Simulation summary

crystal  space group  case  theory  energy of occupied surface states above the valence band maximum [eV]  tensile surface stress τ averaged over in-plane directions [N/m]
AlYGeO5  Pbam, #55  (010)-oriented surface, 2 O termination above Y  r²SCAN  1.19  1.7